DFT results

formula	symmetry	functional	formation energy [eV per atom]
Rb3SeS2	Immm, No. 71	r2SCAN+rVV10	-1.1
LiTaIrAl	F-43m, No. 216	r²SCAN	-0.8
CsSrBr3	Pnma	r²SCAN	-2.3
GeTe2	I-42d	r2SCAN+rVV10	0.0
MnPtO4	Fdd2	BEEF-vdW	-1.0
Nb2O3	R-3, No. 148	r²SCAN	-2.6
LaBiPdS5	Pc, No. 7	r2SCAN+rVV10	-1.0
ZnSnS	I41md	r2SCAN+rVV10	-0.2